Compound  Space group  System  Theory  Computed band gap [eV]  observed
FeB-type hafnium monosilicide  -  applied [010]–[100] shear of +1.12%  r2SCAN meta-GGA  0.0  -
CuO6Pb4Zn  C2/m, No. 12  keeping the Ba4ZnCuO6 lattice  HSE06 hybrid DFT  1.2  -
titanium(II) selenide (TiSe)  P63/mmc, No. 194  uniaxial strain ε = -1% along [0001]  HSE06 hybrid DFT  0.0  -
Ca2N3Sb  C2/c, No. 15  -  HSEsol+SOC  2.5  -
niobium(IV) sulfide (NbS2)  R-3m, No. 166  (0001) in-plane biaxial strain of -1.5%  rVV10  0.0  unstrained NbS2 (2H, P63/mmc): band gap = 0 eV (a metal, no gap)
O4PbSi  Cmmm, No. 65  keeping the SnSiO4 lattice  HISS  3.8  -
rock-salt scandium monoselenide  Fm-3m, No. 225  (110) in-plane biaxial strain of -0.75%  HSE06 hybrid DFT  0.0  -
BaY  Pmmn  -  HSE06 hybrid DFT  0.0  -